At the r2SCAN level, orthorhombic AuPtBa₃ (Cmmm, orthorhombic) shows a density of states at the Fermi energy including spin-orbit interaction of 0.69 per eV per atom.

According to r2SCAN, tetragonal Sn₄AlMg₃Ba₂ (P4̄m2, tetragonal) has a Ba 5d partial density of states at the Fermi level per eV per Ba atom of 0.14, an Al 3p partial density of states at the Fermi level per eV per Al atom of 0.18, a Sn 5s partial density of states at the Fermi level per eV per Sn atom of 0.043 and a Sn 5p partial density of states at the Fermi level per eV per Sn atom of 0.20.